Calculated properties

Formula, Theory, Remark, Result
lone Ti ad-atom on Zn(0001), r2SCAN+rVV10, functionals disagree on its spin, distance to the nearest Zn atom (at the easiest hop's saddle) 2.62 Å; height above the clean surface's outermost atom (at the easiest hop's saddle) 1.90 Å; Bader charge (at the easiest hop's saddle) 0.72 e; magnitude of its Hirshfeld spin moment (at the easiest hop's saddle) 2.50 μB
a single Co adatom on two layers of pseudomorphic Zn on Cu(111), r2SCAN+rVV10, the added element's arrangement is assumed, distance to the nearest Zn atom (at its lowest site) 2.22 Å; height above the clean surface's outermost atom (at its lowest site) 1.46 Å; Bader charge (at its lowest site) 0.12 e; magnitude of its Hirshfeld spin moment (at its lowest site) 1.97 μB